First-principles data

FeNi3 [P6_3/mmc, hexagonal] / DFT-r2SCAN / mean on site force constant (Fe): 153 N/m / mean on site force constant (Ni): 167 N/m